Q: What does PW6B95-D3(BJ)//ωB97X-D3(BJ) give for the gas-phase abstraction Ir(acac)(CO)2 + O → Ir(CH3C(O)CHC(CH2)O)(CO)2 + OH (acac: acetylacetonate) (remark: the same calculation in ωB97M-V missed its lab check on activation energies)?
A: The transition-state enthalpy at 298 K (relative to the separated reactants, triplet path, step 2 of 2) is 8.4 kJ/mol.

Q: What does r2SCAN+rVV10 give for the reaction WF5* → WF4* + F* (further dissociation; following WF6 → WF5* + F*; the grafted W is bonded to four Al of the surface) on clean (111) surface of Al (periodic surface cell, 1.10 nm²) (remark: not checked against measurements; the initial surface has a lower form; the starting surface has a lower form)?
A: The reaction energy is -0.42 eV.

Task: estimate the PBE0-D3(BJ)/SMD//B3LYP-D4 with 12 explicit outer waters result for the uptake of one C4H6O4 molecule by [Hf(OH)4(H2O)2](aq) to produce [Hf(C4H4O4)(OH)2(H2O)2](aq) with loss of 2 H2O (ligand, in any protonation state: succinate) (remark: not checked against measurements, and ωB97M-V/SMD's mean absolute error on binding constants is 2.5 log units).
Answer: log10 of the equilibrium constant at 25 °C 7.0

Q: What does DD-r2SCAN give for a substitutional Mg impurity at the Sn site in rutile SnO2 (total magnetic moment 1 μB for q = -1 and 0 μB for q = -2) (remark: such values missed their lab check)?
A: The relaxation energy (charge -1, from the geometry of charge -2) is 1.10 eV, the Huang Rhys factor (charge -1, from the geometry of charge -2) is 32, the effective phonon energy (charge -1, along the -1/-2 configuration coordinate) is 29 meV, the relaxation energy (charge -2, from the geometry of charge -1) is 1.38 eV, the Huang Rhys factor (charge -2, from the geometry of charge -1) is 37 and the effective phonon energy (charge -2, along the -1/-2 configuration coordinate) is 33 meV.

Task: estimate the DLPNO-CCSD(T)/CBS//B3LYP-D4 plus ωB97M-V/SMD solvation result for the SiH3-SiH3 + HF reaction in water (Si–Si cleavage, cluster model of Si) (6 added explicit waters, c(etchant) = 1 mol/L, along the associative path) (remark: this method missed its lab check).
Answer: Gibbs energy barrier at 25 °C (largest rise from the reactants or any minimum reached first) 103.9 kJ/mol and log10 of the Eyring rate per bond in s⁻¹ (25 °C, 1 mol/L of etchant) -5.4

Q: What does optB88-vdW on rev-vdW-DF2 geometries give for an ordered monolayer of the alkene C9H10 (Si-H* + R-CH=CH2 → Si-CH2CH2R*, R = benzyl) on Si(111), with one H on each top Si atom (3.13 molecules per nm², 2 per cell) (remark: this kind of calculation missed its lab check; such changes were mostly too negative)?
A: The change in work function on coating (the step in the vacuum level, with no band bending) is -0.45 eV.

Task: estimate the DD-PBE0 on r2SCAN geometries result for an extra W atom in amorphous HfO2 (charge +2, Fermi level at mid-gap, mean over cells' lowest sites) (remark: not checked against measurements; a learned potential made the glass).
Answer: solution energy (against a free W atom) -5.38 eV

Q: What does rev-vdW-DF2 give for the reaction Ni(iPr-amd)2* + H* → Ni(iPr-amd)* + HiPr-amd* on Ni/Si-terminated NiSi(111) precovered with 2.6 H per nm² (1.54 nm² cell, HiPr-amd: N,N'-diisopropylacetamidine, iPr-amd: N,N'-diisopropylacetamidinate) (remark: this method missed its lab check on clean surfaces' barriers; the layer rearranges into a higher form than its reference, and a lower one may exist; a lower path may have been missed)?
A: The activation barrier from the separately adsorbed reactants is 0.65 eV.